DFT results

Formula	Symmetry	System	Functional	Substitution energy [eV]
Sr2Pt3Zn4In	#21	point defect Cd_Zn (site 1 of 3), 1/12 substitution	DFT-HSE06	0.38
GaAl2AsSb2	#119	point defect Sn_Ga, 1/5 substitution	r2SCAN+SOC	1.43